Computed values

compound  case  method  remark  C_Q(¹⁷O) [MHz]
amorphous InGaZnO₄  O atom (bonded to 2 In and 1 Ga at 1.85 to 2.08 Å), no defects, quench #8  r2SCAN with semicore states  such values missed their lab check; a learned potential made the glass  4.54